DFT results

formula  symmetry  theory  E_f [eV per atom]  lab value
Rh2VSn  I4/mmm, tetragonal  optB88-vdW  -0.38  -
CuN3  I41/a  PBEsol  0.52  formation enthalpy = 281 kJ/mol
3C-SiC  F-43m  vdW-DF2  -0.12  formation enthalpy = -65.3 kJ/mol (β, cubic, 298 K)
FeB-type MnB  Pnma  revPBE+D3  -0.58  formation enthalpy = -75.31 kJ/mol (298 K)
yttrium tetraboride  P4/mbm, tetragonal  B3LYP  -0.62  formation enthalpy = -261.7 kJ/mol (UB4 type, 298 K, reaction calorimetry with Pt)
iodine monochloride  P2_1/c, monoclinic  r²SCAN  -0.21  formation enthalpy = -8 kcal/mol, or -0.173 eV/atom (298 K)
rock-salt ytterbium monoselenide  -  PBE0  -2.18  formation enthalpy = -443.9 kJ/mol (298 K, mean of second and third law, EuSe thermal functions used, Knudsen weight loss)
Al2W3O12  Pbcn  r2SCANh  -2.58  -